Calculated properties

Calculations on dissociation of adsorbed C$_2$H$_2$ into 2 adsorbed CH on Rh(111) at a Zn precoverage of 15.9 nm⁻² (cell cross-section 1.01 nm^2) with rev-vdW-DF2 (remark: this method missed its lab check on clean surfaces' barriers; the saddle has no imaginary mode on a rigid slab) yield an activation energy (E$_a$) relative to the adsorbed reactant state of 2.31 eV, a reverse E$_a$ relative to isolated adsorbed products of 0.29 eV and a transition-state energy referenced to the vapour-phase reactant of 1.68 eV. Calculations on a defect pair of a hydrogen interstitial defect and germanium at the silicon position in β-Si$_3$N$_4$ in P6$_3$/m, no. 176 (charge 0, spin 1/2, about Cs symmetry, nucleus: Si with 4 N at 1.71 to 1.77 Å, 2.77 Å from the atom with the most spin, mean of 2 alike) with DD-PBE0 on HSE06 geometries (remark: this charge is never the stable one) yield a spin-up minus spin-down electron count in the atom's Voronoi cell of 0.002 electrons.